Simulation summary

Task: estimate the GGA-PBEsol result for Zr substituting for Ta in TaPd5Al (space group P4/mmm) (1 in 4).
Answer: density of states within about 0.4 eV of the Fermi level 0.228 states/eV per atom

Task: estimate the GGA-PBEsol result for Sc4InS2 (space group Cmcm) (remark: doubtful: it relaxed to a cell whose proportions differ from the given one's by over 8%).
Answer: density of states within about 0.4 eV of the Fermi level 0.634 states/eV per atom

Task: estimate the BEEF-vdW result for CoZrSi (space group Cmcm, no. 63).
Answer: density of states within about 0.4 eV of the Fermi level 0.621 states/eV per atom

Q: What does r²SCAN+SOC give for Ge substituting for Al in Zn7Al (space group Fm-3m) (1 in 4)?
A: The density of states within about 0.4 eV of the Fermi level is 0.294 states/eV per atom.

Task: estimate the N12 result for Fe at the Co position (Fe_{Co}) in InCuCo (space group Cmcm, no. 63) (1/8 substitution).
Answer: density of states within about 0.4 eV of the Fermi level 0.792 states/eV per atom, spin polarisation near the Fermi level -2.51 %, net spin moment of the cell 0.878 μB and largest spin moment on one atom 2.255 μB

Q: What does r²SCAN+D3(BJ) give for Y substituting for Zr in ZrTe2 (space group P63mc) (12.5% Y)?
A: The density of states within about 0.4 eV of the Fermi level is 0.232 states/eV per atom.

Q: What does DFT-LDA give for P substituting for C in UB2C (space group R-3m) (1 in 6)?
A: The density of states within about 0.4 eV of the Fermi level is 1.091 states/eV per atom, the spin polarisation near the Fermi level is 23.92 %, the net spin moment of the cell is 7.046 μB and the largest spin moment on one atom is 1.093 μB.

Q: What does r²SCAN+rVV10 give for Sn at the Mg position (Sn_{Mg}) in Pd₅YMg₂ (space group I4/mmm, no. 139) (1/8 substitution)?
A: The density of states within about 0.4 eV of the Fermi level is 0.315 states/eV per atom.

Task: estimate the vdW-DF result for Hf at the Zr position (Hf_{Zr}) (16-fold site) in CuZr₄N₂ (space group P2₁/m, no. 11) (1/16 substitution).
Answer: density of states within about 0.4 eV of the Fermi level 0.514 states/eV per atom

Task: estimate the r²SCAN+SOC result for Cu substituting for Au in Pt3Au2 (space group P-3m1) (1 in 14).
Answer: density of states within about 0.4 eV of the Fermi level 0.812 states/eV per atom

Q: What does GGA-PBEsol give for a neutral C-on-N antisite (site 1 of 4) in Zr3Nb2CN4 (space group Cm) (30-atom cell)?
A: The density of states within about 0.4 eV of the Fermi level is 0.345 states/eV per atom.

Q: What does AM05 give for a neutral Rh-site vacancy (V_{Rh}) in Rh₂MgSi (space group Fm-3m, no. 225) (32-atom host supercell)?
A: The density of states within about 0.4 eV of the Fermi level is 0.320 states/eV per atom.